Calculated properties

Within transition-state theory with Eckart tunneling on PW6B95-D3(BJ)//ωB97X-D3(BJ), the gas-phase insertion SiCl(CH3)3 + GeH2 → CH3GeH2SiCl(CH3)CH3 (remark: the same calculation in ωB97M-V missed its lab check on rates; may be far slower at low pressure) is found to have a log10 of the rate constant in cm³ molecule⁻¹ s⁻¹ (100 °C, high-pressure limit) of -24.3, a log10 of the rate constant in cm³ molecule⁻¹ s⁻¹ (200 °C, high-pressure limit) of -22.2, a log10 of the rate constant in cm³ molecule⁻¹ s⁻¹ (300 °C, high-pressure limit) of -20.8 and a log10 of the rate constant in cm³ molecule⁻¹ s⁻¹ (400 °C, high-pressure limit) of -19.7.